First-principles data

crystal; symmetry; system; functional; remark; result
strontium hydride iodide; -; Se_I center in a sheet, 1-in-8 replacement; r2SCAN+rVV10; -; "cell spin magnetic moment 1 μB; largest local spin magnetic moment μ_spin 0.649 μB"
rutile SnO2; P42/mnm; As substituting for O, 6.25% As; DFT (LDA); -; "cell spin magnetic moment 0.926 μB; largest local spin magnetic moment μ_spin 0.524 μB"
Cu2HgSiS4; Pmn21, #31; Mn_Hg center, 1-in-4 replacement; DFT (r2SCAN); -; "cell spin magnetic moment 5 μB; largest local spin magnetic moment μ_spin 4.345 μB"
In5Al3As4Sb4; R3m; neutral As vacancy (site 1 of 4), 48-atom cell; r2SCAN+rVV10; -; "cell spin magnetic moment 0.930 μB; largest local spin magnetic moment μ_spin 0.117 μB"
Cd6S2SeTe3; P3m1, #156; V_Cd^{×} center (site 6 of 6), calculated in a cell of 36 atoms; r2SCAN+rVV10; doubtful: the moment doesn't fit the electron count, so bands are partly filled on this k-mesh; "cell spin magnetic moment 0.667 μB; largest local spin magnetic moment μ_spin 0.055 μB"
ordered Sn0.25Ge0.25Si0.5O2; P2/m, #10; V_Si^{×} center, calculated in a cell of 48 atoms; DFT (r2SCAN); -; "cell spin magnetic moment 4 μB; largest local spin magnetic moment μ_spin 0.686 μB"
Sr3IrO6; R-3, #148; Cl_O center (site 1 of 2), 1-in-24 replacement; DFT (r2SCAN); not the ground state; "cell spin magnetic moment 11 μB; largest local spin magnetic moment μ_spin 1.389 μB"
ordered Mg0.5Cd0.5Se; P-4m2, #115; As_Se center, 1-in-16 replacement; PBEsol+SOC; -; "cell spin magnetic moment 0.975 μB; largest local spin magnetic moment μ_spin 0.217 μB; maximum absolute local orbital moment 0.051 μB"
YV2Pd9; P4/mmm, #123; Ag_Pd center (site 2 of 4), 1-in-18 replacement; DFT (r2SCAN); -; "cell spin magnetic moment 5.964 μB; largest local spin magnetic moment μ_spin 1.713 μB"
rubidium tetrafluoromanganate(II); C2/m, #12; Ni_Mn center, 1-in-4 replacement; PBEsol+U; -; "cell spin magnetic moment 3 μB; largest local spin magnetic moment μ_spin 4.609 μB"
Cs2RbOCl; Cmcm; F substituting for O, 1 in 6; DFT (PBEsol); doubtful: the moment doesn't fit the electron count, so bands are partly filled on this k-mesh; "cell spin magnetic moment 0.750 μB; largest local spin magnetic moment μ_spin 0.007 μB"
LiMnSb; P4/nmm, #129; H_i^{×} center, calculated in a cell of 24 atoms; DFT (r2SCAN); -; "cell spin magnetic moment 1 μB; largest local spin magnetic moment μ_spin 4.353 μB"
Ga6AlAs7; R3; neutral Ga vacancy (site 2 of 2), 42-atom cell; DFT (PBEsol); doubtful; "cell spin magnetic moment 0.342 μB; largest local spin magnetic moment μ_spin 0.035 μB"
perovskite CrMn2SbO6; -; V_Sb^{×} center, calculated in a cell of 40 atoms; WC; not the ground state; "cell spin magnetic moment 47 μB; largest local spin magnetic moment μ_spin 4.520 μB"
stannite-type Cu2ZnGeTe4; -; Co_Zn center, 1-in-4 replacement; SCAN+rVV10; doubtful: the moment doesn't fit the electron count, so bands are partly filled on this k-mesh; "cell spin magnetic moment 2.848 μB; largest local spin magnetic moment μ_spin 2.217 μB"
MnCd7As16; C2; far pair; vdW-DF2; doubtful: the moment doesn't fit the electron count, so bands are partly filled on this k-mesh; "cell spin magnetic moment 9.812 μB; largest local spin magnetic moment μ_spin 4.131 μB"